DFT results

| Formula | Space group | Method | Remark | Result |
|---|---|---|---|---|
| AuNiSn8 | C222, orthorhombic | r2SCAN meta-GGA | - | cell volume per atom 24.1 A^3/atom |
| Au2CoSn | P4/mmm, tetragonal | DFT (PBEsol) | without LO-TO splitting | highest-frequency Γ mode without LO–TO splitting 175 cm^-1 |